Calculated properties

| Crystal | Space group | System | Theory | Remark | Result | measured |
|---|---|---|---|---|---|---|
| ZnBa₃O₄ | R3̄c | - | hybrid DFT (HSE06) | - | calculated maximum gap around the Fermi energy 3.506 eV; calculated gap between the highest occupied and lowest unoccupied levels 3.506 eV | - |
| Al₃YC₃ | P6₃/mmc | - | hybrid DFT (HSE06) | - | calculated maximum gap around the Fermi energy 0.620 eV; calculated gap between the highest occupied and lowest unoccupied levels 0.620 eV | - |
| KNa2PO3S | Cm | Se substituting for S, 1 in 4 | DD-r²SCANH | - | calculated maximum gap around the Fermi energy 6.997 eV; calculated gap between the highest occupied and lowest unoccupied levels 6.997 eV | - |
| Sc₃YC₂S₂ | P3m1 | - | hybrid DFT (HSE06) | - | calculated maximum gap around the Fermi energy 0.488 eV; calculated gap between the highest occupied and lowest unoccupied levels 0.488 eV | - |
| MgAg2SnSe4 | I-42m | As substituting for Se, 5% As | hybrid DFT (HSE06) | doubtful: the step to a band edge, which was taken from another method's bands, may not hold here | calculated maximum gap around the Fermi energy 0.987 eV; calculated gap between the highest occupied and lowest unoccupied levels 0.987 eV | - |
| ZnSrC₂N₄ | P2₁/m | S substitutional on N (S_N) (site 2 of 3), 1/16 substitution | DFT (PBEsol) | doubtful | calculated maximum gap around the Fermi energy 1.355 eV | - |
| Ta₂Ca₂O₇ | C2/m | Mo substitutional on Ta (Mo_Ta), 1/6 substitution | HLE17 | - | calculated maximum gap around the Fermi energy 2.289 eV; calculated gap between the highest occupied and lowest unoccupied levels 1.121 eV | - |
| V₂Mg₃O₈ | Cmce | Co substitutional on vanadium (Co_V), 1/4 substitution | CAM-B3LYP | - | calculated maximum gap around the Fermi energy 6.046 eV; calculated gap between the highest occupied and lowest unoccupied levels 6.046 eV | undoped V2Mg3O8 (Cmce): optical gap = 3.85 eV (fundamental absorption boundary, optical absorption) |